r2SCAN+rVV10 gives Fr2CrS2 (space group Ibam) an electrons per atom (filled shells, Cr 3d) of 4.8, a band centre from the valence band top (filled shells, Cr 3d) of -1.59 eV, an electrons per atom (filled shells, S 3p) of 5.1 and a band centre from the valence band top (filled shells, S 3p) of -2.91 eV.